Simulation summary

Crystal, Space group, Case, Functional, Remark, Formation enthalpy [eV]
Hf₂TiNb₃N₆, "P3m1, no. 156", "point defect V_{N} (q = 0) (site 5 of 6), 48-atom cell, from the pure elements", PBE, -, 2.9
Pt₄GeSi₃, "Pmn2₁, no. 31", "point defect V_{Pt} (q = 0) (site 3 of 3), 32-atom cell, from the pure elements", LAK, doubtful: it includes the strain energy of another functional's geometry, 1.2
NiCuAl, "Imm2, no. 44", "point defect V_{Al} (q = 0), 27-atom cell, from the pure elements", AM05, doubtful: it includes the strain energy of another functional's geometry, 3.0
ZrO₂, "Pca2₁, no. 29", "point defect V_{O} (q = 0) (4-fold site), 24-atom cell, O-rich", PBEsol, -, 6.0